DFT results

Q: What does PBE give for Nb5VSn2 (P-4m2)?
A: The ΔH_f is -0.13 eV/atom.

Experimentally, Sc2O2S (P63/mmc) has a formation enthalpy of -1828 kJ/mol (hexagonal, 298 K).
Task: estimate the r2SCAN+rVV10 result for Sc2O2S (P63/mmc).
Answer: ΔH_f -3.39 eV/atom

Task: estimate the r²SCAN result for FeGe2Se5 (C222_1, no. 20).
Answer: ΔH_f -0.31 eV/atom

Q: What does r2SCAN+U give for VPO4·H2O (C2/c, no. 15)?
A: The ΔH_f is -2.11 eV/atom.

Q: What does r2SCAN+U+rVV10 give for Ba2Mn2O5 (Pbam, no. 55)?
A: The ΔH_f is -2.56 eV/atom.

Q: What does r²SCAN give for GdO(OH) (Pnma, no. 62)?
A: The ΔH_f is -2.68 eV/atom.

Task: estimate the r2SCAN+rVV10 result for Cu5Ti2I13 (P1, no. 1).
Answer: ΔH_f -0.49 eV/atom

Task: estimate the r²SCAN result for LiNi2TeO6 (P1, no. 1).
Answer: ΔH_f -1.32 eV/atom

Q: What does r²SCAN give for ordered Zr0.5Ti0.5Al2 (F-43m, no. 216)?
A: The ΔH_f is -0.49 eV/atom.

Task: estimate the r2SCAN+U result for CuCoP2O7 (P1, no. 1).
Answer: ΔH_f -2.00 eV/atom

Q: What does r²SCAN give for AuInSn (F-43m, no. 216)?
A: The ΔH_f is -0.19 eV/atom.

Q: What does HSEsol give for Li2AuAs (Cmcm, no. 63)?
A: The ΔH_f is -0.62 eV/atom.

As measured, Li2BeCl4 (phase not stated) has a formation enthalpy of -1320 kJ/mol (298 K).
Task: estimate the r2SCANh result for Li2BeCl4 (I-4, no. 82).
Answer: ΔH_f -1.90 eV/atom

Q: What does PBE give for FeVO4·H2O (P-1, no. 2)?
A: The ΔH_f is -1.59 eV/atom.

Task: estimate the r²SCAN result for Li2NiSi (P4/nmm, no. 129).
Answer: ΔH_f -0.37 eV/atom

Task: estimate the r2SCAN+rVV10 result for CaMn2P2 (P-3m1, no. 164).
Answer: ΔH_f -0.98 eV/atom

Q: What does r²SCAN give for BaPt2Cd4 (P4_2/mnm, no. 136)?
A: The ΔH_f is -0.55 eV/atom.

Q: What does r²SCAN give for AgCdGaSe3 (C222_1, no. 20)?
A: The ΔH_f is -0.61 eV/atom.

Task: estimate the r²SCAN result for Ca(BH4)2 (P-42m).
Answer: ΔH_f -0.37 eV/atom

Task: estimate the r²SCAN result for Sr2Ni3Sb2O12 (C2/m, no. 12).
Answer: ΔH_f -1.75 eV/atom

Q: What does r²SCAN give for MnTi4N5 (I4/m, no. 87)?
A: The ΔH_f is -1.66 eV/atom.

Task: estimate the r²SCAN result for Sc2TiVC4 (Pmmn, no. 59) (nonmagnetic calculation).
Answer: ΔH_f -0.70 eV/atom

Task: estimate the r2SCAN+rVV10 result for ordered YBr0.5Cl2.5 (Cm, no. 8).
Answer: ΔH_f -2.59 eV/atom

Q: What does r²SCAN give for LiAgS (Cmc2_1, no. 36)?
A: The ΔH_f is -0.74 eV/atom.

Q: What does r²SCAN give for Ti2Mo2C3P (P6_3/mmc, no. 194)?
A: The ΔH_f is -0.67 eV/atom.

Q: What does r2SCAN+D4 give for Bi2Sb2TeS5 (P-1)?
A: The ΔH_f is -0.30 eV/atom.

Task: estimate the r²SCAN result for Sc2NpSe6 (Cmcm, no. 63).
Answer: ΔH_f -1.55 eV/atom

Task: estimate the PBE result for Hf2GeN2S2 (R-3m).
Answer: ΔH_f -1.23 eV/atom

Task: estimate the r2SCAN+U result for MnFe2GeO6 (R3, no. 146).
Answer: ΔH_f -1.81 eV/atom

Task: estimate the PBE result for LuFe4Al8 (I4/mmm, no. 139).
Answer: ΔH_f -0.42 eV/atom

Q: What does PBE give for TaW2B4 (Immm, no. 71)?
A: The ΔH_f is -0.49 eV/atom.

Task: estimate the r2SCAN+rVV10 result for NiS4 (P-1, no. 2).
Answer: ΔH_f -0.10 eV/atom